Compound  Space group  Functional  C46 [GPa]
Li2HfS3  C2/m  r2SCAN  -3.0